| Compound | Symmetry | lab value | Theory | Calculated VBM–CBM gap [eV] |
|---|---|---|---|---|
| CuCd2GaTe4 (copper cadmium gallium telluride) | I-42m | - | r2SCAN+rVV10 | 0.8 |
| ZnBeGe2N4 | I-4 | - | G0W0 with spin-orbit coupling | 4.1 |
| monoclinic yttrium oxide | C2/m | Y2O3 (Ia-3): band gap 5.6 eV (approximate value) | DFT-HSE06 | 5.6 |
| Ca12Fe3InAl4Zr8Si4O48 | C2 | - | r2SCAN+U | 3.3 |